At the MACE-MPA-0 (machine-learned potential) level, Bi4Se4ICl3 (space group Pm) shows a volume of 32.9 Å³/atom.
According to vdW-DF2, Fe substituting for Bi (FeBi) in trirutile MgBi2O6 (1/8 substitution) (remark: doubtful: it includes the strain energy of another functional's geometry) has a substitution energy of -0.12 eV.
According to revTPSS, a neutral Al vacancy (site 3 of 3) in InAl5P6 (space group C222) (24-atom cell) has a net spin moment of the cell of 0.976 μB and a largest spin moment on one atom of 0.141 μB.
According to HSE06 hybrid DFT, a neutral vacancy on the Ni sublattice (VNi) (next to 10 Ni) in HfNi11P (space group C2/m) (26 atoms per supercell) (remark: doubtful: the cells may be in different spin or electronic states, so their differences needn't come from the stated change) has a density of states within about 0.4 eV of the Fermi level of 0.277 states/eV per atom, a spin polarisation near the Fermi level of -4.38 %, a net spin moment of the cell of 14.21 μB and a largest spin moment on one atom of 1.042 μB.